Computed values

formula  method  E − E_start [eV]
structure no. 278509 of silicon incorporating 3 silver and 1 hydrogen with no host atoms removed  r²SCAN  -0.27